Calculated properties

Compound  Symmetry  System  Theory  Remark  Result
IrCoZn6  Pmm2  -  BEEF-vdW  -  average DOS within approximately ±0.4 eV of the Fermi level 0.436 states/eV per atom
V2Ir3Zn  P4/mmm  -  MS0  -  average DOS within approximately ±0.4 eV of the Fermi level 0.802 states/eV per atom
Ti3Ir2Zn3  P-62m  neutral Zn-on-Ti antisite defect, 24-site supercell  r²SCAN+SOC  -  average DOS within approximately ±0.4 eV of the Fermi level 0.560 states/eV per atom
Pd3TeS2  R32  -  DFT (LDA)  -  average DOS within approximately ±0.4 eV of the Fermi level 0.577 states/eV per atom
Ba2Pd4AuSn3  P-4m2  substitutional Si impurity at the Sn site (5-fold site), 8.33% Si substitution  optPBE-vdW  -  average DOS within approximately ±0.4 eV of the Fermi level 0.526 states/eV per atom
Hf3S4Te2  P3m1  substitutional Ta impurity at the Hf site (site 2 of 3), substitution level 1/12  HSE06+D3(BJ)  -  average DOS within approximately ±0.4 eV of the Fermi level 0.216 states/eV per atom
ZrCuGeAs  P4/nmm  -  DFT (LDA)  -  average DOS within approximately ±0.4 eV of the Fermi level 0.208 states/eV per atom
Ti10Ge3Si3  Amm2  substitutional As impurity at the Si site (site 2 of 2), substitution level 1/6  r²SCAN+SOC  -  average DOS within approximately ±0.4 eV of the Fermi level 0.673 states/eV per atom
BaAuZn2Ge  I4mm  -  hybrid DFT (HSE06)  -  average DOS within approximately ±0.4 eV of the Fermi level 0.322 states/eV per atom
Ti3Rh6FeCo2  C2/m  -  GAM  not the ground state; doubtful: it relaxed to a cell whose proportions differ from the given one's by over 8%  average DOS within approximately ±0.4 eV of the Fermi level 0.931 states/eV per atom; spin polarization ratio near the Fermi energy -67.43 %; maximum local spin moment 3.297 Bohr magnetons
NiAu2  I4/mmm  substitutional Pd impurity at the Au site, substitution level 1/18  DFT-PBEsol  -  average DOS within approximately ±0.4 eV of the Fermi level 1.289 states/eV per atom; maximum local spin moment 0.109 Bohr magnetons
Y5Co2Si  Fmmm  -  AM05  -  average DOS within approximately ±0.4 eV of the Fermi level 1.058 states/eV per atom